Computed values

amorphous In-Ga-Zn oxide (In:Ga:Zn = 2:1:1), O atom (neighbours Ga at 1.92 Å (which has 5 O), In at 2.22 Å (6 O), In at 2.32 Å (6 O), In at 2.39 Å (5 O); 2.55 Å from the defect) at interstitial H (charge 0; as H on metal; nearest metals Ga at 1.9 Å, Zn at 2.6 Å, Ga at 2.7 Å, Ga at 2.8 Å and In at 2.9 Å) / HSE06 on r2SCAN geometries (remark: a learned potential made the glass; this form is never the stable one in HSE06) / s-channel spin population in the atom's projector augmented-wave sphere 0.001 electrons / on-site p spin magnetisation within the PAW radius 0.029 electrons